Simulation summary

With r2SCAN+rVV10, we obtain for the reaction Mo(CO)6 → MoC6O6(NH2)* (in which the surface's Si-N bond parts, with what it took from the surface in brackets) at a full inhibitor layer of methanesulfonic acid (bound by MeSO3H + NH2* → CH3SO3* + NH3; 3.4 per nm²), less one molecule per cell, on amorphous Si3N4 with 4.3×10¹⁴ cm⁻² NH2 and 4.3×10¹⁴ cm⁻² NH (1.16 nm² cell) (remark: not checked against measurements; its edge-sharing tetrahedra may be unusually reactive; one patch of a glass that a learned potential made; the slab has a lower form) an apparent barrier (transition state vs. separated reactants) of 1.36 eV, an activation energy from the adsorbed state of 2.06 eV, a ΔE_TS = E_TS(with inhibitor) − E_TS(without inhibitor), best site on each surface of 0.37 eV and a final-state energy with products adsorbed, relative to reactants at infinite separation of 0.21 eV.
Calculations on the reaction Si-CH3 + H2S → Si-SH + CH4 of one molecule with one Si-CH3 bond in a-SiCN:H (39 at.% H, Si36N22C28H54) (at one 1.87 Å bond picked for a low transition state, with the attacked Si bonded to 1 N and 3 C, and the leaving C to 3 H and 1 Si at angles of 111°, 111° and 112° to the bond) with r2SCAN on r2SCAN+rVV10 geometries (remark: barely checked against measurements; the glass is a bond-switching model; probably about 0.2 eV too low, to judge by coupled cluster on molecules; the highest of 2 saddles; a higher saddle may lie on the way) yield an E_TS (vs. free gas + empty glass) of 1.63 eV and a ΔE‡ relative to the molecule's lowest minimum beside the bond of 1.61 eV.
With rev-vdW-DF2//r2SCAN+rVV10, we obtain for the reaction MoO2Cl2 → MoO2Cl2* (between the inhibitors) at a full inhibitor layer of pyridine (bound by pyridine → C5H4N* + ½ H2; 4.7 per nm²) on bare (110) face of tungsten (1.48 nm² cell) (remark: not checked against measurements; the inhibitors move aside, over an unknown barrier; the top may be a constrained point on the way into the layer) an apparent barrier (transition state vs. separated reactants) of -0.26 eV.
Calculations on the reaction [C5H7O2]* + MoCl5 → Cl* + [C5H7O2]MoCl4* at a full inhibitor layer of acetylacetone (enol) (bound by Hacac + OH* → C5H7O2* + H2O; 3.1 per nm²) on amorphous Ta2O5 with 4.7 OH per nm² (1.27 nm² cell) with optB88-vdW//r2SCAN+rVV10 (remark: not checked against measurements; a higher saddle may lie on the way; an unconfirmed saddle; one patch of a glass that a learned potential made; the slab has a lower form) yield an apparent barrier (transition state vs. separated reactants) of 0.28 eV and an activation energy from the adsorbed state of 1.45 eV.
Calculations on the reaction [C2H3O2]* + HfCp(OMe)3 → OMe* + [C2H3O2]Hf(C5H5)(OMe)2* (HfCp(OMe)3 = (cyclopentadienyl)trimethoxohafnium) at a full inhibitor layer of acetic acid (bound by AcOH → C2H3O2* + ½ H2; 7.6 per nm²), less one molecule per cell, on bare Ru(0001) (1.57 nm² cell) with rev-vdW-DF2//r2SCAN+rVV10 (remark: not checked against measurements; from a constrained structure, not a true saddle) yield an apparent barrier (transition state vs. separated reactants) of 0.47 eV and an activation energy from the adsorbed state of 1.12 eV.
With r2SCAN+rVV10, we obtain for the reaction Si-O + HBr → Si-Br + H-O of one molecule with one Si-O bond in amorphous organosilica (SiCOH) with a quarter of its siloxane linkages replaced by Si-CH2-Si (represented by Si32C16O48H32) (at one 1.62 Å bond picked as typical, with the attacked Si bonded to 4 O, and the leaving O to 2 Si at an angle of 144° to the bond) (remark: barely checked against measurements; the glass is a bond-switching model; probably about 0.2 eV too low, to judge by coupled cluster on molecules; the attacked bond doesn't fully break) an E_TS (vs. free gas + empty glass) of 1.47 eV and a ΔE‡ relative to the molecule's lowest minimum beside the bond of 1.24 eV.
Calculations on the reaction MoCl5 → MoCl4* + Cl* at a full inhibitor layer of pivalic acid (bound by tBuCOOH → C5H9O2* + ½ H2; 3.9 per nm²) on clean (100) surface of TiN (1.78 nm² cell) with optB88-vdW//r2SCAN+rVV10 (remark: not checked against measurements; an unconfirmed saddle; the reference layer relaxed to a lower form) yield an apparent barrier (transition state vs. separated reactants) of 0.26 eV and a ΔE_TS = E_TS(with inhibitor) − E_TS(without inhibitor), best site on each surface of 5.33 eV.
Calculations on the reaction [I]* + Hf(NMe2)4 → NMe2* + [I]Hf(NMe2)3 (Hf(NMe2)4 = tetrakis(dimethylamido)hafnium) at a full inhibitor layer of iodoethane (bound by EtI → C2H5* + I*; 1.7 per nm²), less one molecule per cell, on amorphous HfO2 film surface with an areal OH density of 6.7/nm² (1.19 nm² cell) with ωB97M-V//r2SCAN+rVV10 (remark: not checked against measurements; from a constrained structure, not a true saddle; one patch of a glass that a learned potential made; the constraint may raise the top) yield an apparent barrier (transition state vs. separated reactants) of -0.41 eV and an activation energy from the adsorbed state of 1.33 eV.
Calculations on the reaction W(CO)6 → W(CO)5* + CO at a full inhibitor layer of (dimethylamino)trimethylsilane (bound by SiMe3(NMe2) + H* → SiC3H9* + C2H7N; 2.8 per nm²) on amorphous SiO2 film surface with an areal OH density of 4.1/nm² (1.45 nm² cell) with r2SCAN+rVV10 (remark: not checked against measurements; an unconfirmed saddle; one patch of a glass that a learned potential made; the slab has a lower form) yield an apparent barrier (transition state vs. separated reactants) of 1.65 eV, an activation energy from the adsorbed state of 2.20 eV and a ΔE_TS = E_TS(with inhibitor) − E_TS(without inhibitor), best site on each surface of 1.07 eV.
With rev-vdW-DF2//r2SCAN+rVV10, we obtain for the reaction MoCl5 → MoCl4* + Cl* at a full inhibitor layer of butylphosphonic acid (bound by BuPO3H2 → PC4H10O3* + H*; 3.8 per nm²), less one molecule per cell, on clean C54-TiSi2(001) (1.57 nm² cell) (remark: not checked against measurements; an unconfirmed saddle; other bonds change too; the slab has a lower form) an apparent barrier (transition state vs. separated reactants) of -2.49 eV and a ΔE_TS = E_TS(with inhibitor) − E_TS(without inhibitor), best site on each surface of 4.31 eV.
With r2SCAN on r2SCAN+rVV10 geometries, we obtain for the reaction Si-N + HF → Si-F + H-N of one molecule with one Si-N bond in amorphous SiBCN with 8% H (modelled as Si28B24N54C8H10) (at one 1.86 Å bond picked for a low transition state, with the attacked Si bonded to 3 N and 1 C, and the leaving N to 3 Si at angles of 107° and 119° to the bond) (remark: barely checked against measurements; the glass is a bond-switching model; this glass's gap and easiest reactions may be those of defects; probably about 0.2 eV too low, to judge by coupled cluster on molecules; the attacked bond doesn't fully break) an E_TS (vs. free gas + empty glass) of -0.59 eV and a ΔE‡ relative to the molecule's lowest minimum beside the bond of 0.17 eV.
With r2SCAN+rVV10, we obtain for the reaction Mo(CO)6 → Mo(CO)5* + CO at a full inhibitor layer of butylphosphonic acid (bound by BuPO3H2 + OH* → PC4H10O3* + H2O; 5.4 per nm²) on amorphous Al2O3 film surface with an areal OH density of 7.2/nm² (1.11 nm² cell) (remark: not checked against measurements; a structure isn't fully relaxed; from a constrained structure, not a true saddle; one patch of a glass that a learned potential made; the reference layer relaxed to a lower form; the slab has a lower form) an apparent barrier (transition state vs. separated reactants) of 11.55 eV and an activation energy from the adsorbed state of 12.03 eV.
With optB88-vdW//r2SCAN+rVV10, we obtain for the reaction O-H* + MoO2Cl2 → O-MoO2Cl* + HCl at a full inhibitor layer of butanethiol (bound by BuSH + OH* → C4H9S* + H2O; 4.1 per nm²), less one molecule per cell, on a-WO3 surface (4.1 OH nm⁻²) representing the native oxide of tungsten (1.46 nm² cell) (remark: not checked against measurements; one patch of a glass that a learned potential made) an apparent barrier (transition state vs. separated reactants) of 0.13 eV, an activation energy from the adsorbed state of 1.14 eV, a ΔE_TS = E_TS(with inhibitor) − E_TS(without inhibitor), best site on each surface of 0.41 eV, a final-state energy with products adsorbed, relative to reactants at infinite separation of -1.14 eV and a reaction energy between isolated reactants and isolated products of -0.65 eV.
With HSE06-D3(BJ)//r2SCAN+rVV10, we obtain for the reaction SiH2(g) + H* → SiH3* (insertion in a surface bond) at a surface C atom on H-covered (000-1) face of 4H-SiC (0.98 nm² cell) (remark: not checked against measurements; a structure isn't fully relaxed) an apparent activation energy (TS relative to the separated reactants) of -0.06 eV.
With r2SCAN+rVV10, we obtain for the reaction O-H* + MoCl5 → O-MoCl4* + HCl at a full inhibitor layer of butanethiol (bound by BuSH + OH* → C4H9S* + H2O; 4.1 per nm²), less one molecule per cell, on amorphous MoO3 with 4.1 OH per nm² (a model of molybdenum's native oxide) (1.46 nm² cell) (remark: not checked against measurements; from a constrained structure, not a true saddle; one patch of a glass that a learned potential made; the products lie above the transition state) an apparent barrier (transition state vs. separated reactants) of -0.48 eV and a ΔE_TS = E_TS(with inhibitor) − E_TS(without inhibitor), best site on each surface of -0.19 eV.
With optB88-vdW//r2SCAN+rVV10, we obtain for the reaction O-[C4H12NSi]* + TiCl4 → O-TiCl3* + [C4H12NSi]Cl* at a full inhibitor layer of bis(dimethylamino)dimethylsilane (bound by SiMe2(NMe2)2 + H* → SiC4H12N* + C2H7N; 2.0 per nm²) on amorphous TiO2 film surface with an areal OH density of 4.1/nm² (1.46 nm² cell) (remark: not checked against measurements; one patch of a glass that a learned potential made) an apparent barrier (transition state vs. separated reactants) of 0.28 eV, an activation energy from the adsorbed state of 1.02 eV and a final-state energy with products adsorbed, relative to reactants at infinite separation of -0.55 eV.
Calculations on the reaction O-H* + Ru(EtCp)2 → O-Ru(EtCp)* + EtCpH (Ru(EtCp)2 = bis(ethylcyclopentadienyl)ruthenium) at a full inhibitor layer of 3-hexyne (bound by hexyne + H* → C6H11*; 3.0 per nm²) on hydroxylated m-ZrO2(-111) surface (4.5 bridging OH/nm²) (1.33 nm² cell) with rev-vdW-DF2//r2SCAN+rVV10 (remark: not checked against measurements; from a constrained structure, not a true saddle) yield an apparent barrier (transition state vs. separated reactants) of 4.99 eV, an activation energy from the adsorbed state of 5.63 eV and a ΔE_TS = E_TS(with inhibitor) − E_TS(without inhibitor), best site on each surface of 4.10 eV.
With r2SCAN+rVV10, we obtain for the reaction Al-O + H2O → Al-OH + H-O of one molecule with one Al-O bond in glassy Al3O3N (lowest found in a search over such bonds) (remark: barely checked against measurements; a learned potential made the glass; probably about 0.2 eV too low, to judge by coupled cluster on molecules; the search is unsure in glasses with a metal; the molecule may have easier ways to react; a higher saddle may lie on the way) an E_TS (vs. free gas + empty glass) of 0.02 eV.
With r2SCAN+rVV10, we obtain for the reaction Hf(OtBu)4 → Hf(OtBu)3* + OtBu* (Hf(OtBu)4 = tetrakis(tert-butoxo)hafnium) at a full inhibitor layer of aniline (bound by aniline → C6H6N* + ½ H2; 5.4 per nm²), less one molecule per cell, on bare Cu(111) (1.48 nm² cell) (remark: not checked against measurements; a surface atom is drawn up, over an unknown barrier; from a constrained structure, not a true saddle; the inhibitors move aside, over an unknown barrier) an apparent barrier (transition state vs. separated reactants) of 3.49 eV, an activation energy from the adsorbed state of 4.33 eV and a ΔE_TS = E_TS(with inhibitor) − E_TS(without inhibitor), best site on each surface of 4.53 eV.
With r2SCAN+rVV10, we obtain for the reaction MoOCl4 → MoOCl3* + Cl* (opening one of the surface's Si-Si bonds) on H-terminated Si(100)-(2×1), one H per surface dimer atom (1.18 nm² cell) (remark: this method missed its lab check on barriers; a higher saddle may lie on the way; a spin crossing wasn't calculated; from a constrained structure, not a true saddle; its electronic state is in doubt; the path was followed in a higher electronic state) an apparent barrier (transition state vs. separated reactants) of -1.60 eV.
With r2SCAN on r2SCAN+rVV10 geometries, we obtain for the reaction B-O + NH3 → B-NH2 + H-O of one molecule with one B-O bond in BSG (Si30B8O72, B:Si = 4:15) (at one 1.36 Å bond picked as typical, with the attacked B bonded to 3 O, and the leaving O to 1 B and 1 Si at an angle of 145° to the bond) (remark: barely checked against measurements; the glass is a bond-switching model; probably about 0.2 eV too low, to judge by coupled cluster on molecules) an E_TS (vs. free gas + empty glass) of 1.01 eV.
With r2SCAN on r2SCAN+rVV10 geometries, we obtain for the reaction Hf-N + NH3 → Hf-NH2 + H-N of one molecule with one Hf-N bond in glassy Hf2Si2O5N2 (mean over 3 typical bonds) (remark: barely checked against measurements; a learned potential made the glass; probably about 0.2 eV too low, to judge by coupled cluster on molecules; the search is unsure in glasses with a metal; at some sites the attacked bond doesn't fully break; at some sites a higher saddle may lie on the way; at some sites it includes a lasting rearrangement of the glass) an E_TS (vs. free gas + empty glass) of 2.11 eV.
Calculations on the reaction Si-CH3 + HCl → Si-Cl + CH4 of one molecule with one Si-CH3 bond in organosilicate glass (SiCOH) with CH3/Si = 1/3 (Si30C10O55H30 model) (at one 1.84 Å bond picked for a low product, with the attacked Si bonded to 3 O and 1 C, and the leaving C to 3 H and 1 Si at angles of 111°, 111° and 111° to the bond) with PBE0-D3(BJ) on r2SCAN+rVV10 geometries (remark: barely checked against measurements; the glass is a bond-switching model; probably about 0.2 eV too low, to judge by coupled cluster on molecules) yield an E_TS (vs. free gas + empty glass) of 1.91 eV and a ΔE‡ relative to the molecule's lowest minimum beside the bond of 2.33 eV.
Calculations on the reaction Si-N + NH3 → Si-NH2 + H-N of one molecule with one Si-N bond in silicon-rich amorphous SiN:H containing 13 at.% hydrogen (modeled as Si52N56H16) (at one 1.78 Å bond picked for a low transition state, with the attacked Si bonded to 3 N and 1 Si, and the leaving N to 3 Si at angles of 103° and 113° to the bond) with PBE0-D3(BJ) on r2SCAN+rVV10 geometries (remark: barely checked against measurements; the glass is a bond-switching model; probably about 0.2 eV too low, to judge by coupled cluster on molecules) yield an E_TS (vs. free gas + empty glass) of -0.05 eV and a ΔE‡ relative to the molecule's lowest minimum beside the bond of 0.94 eV.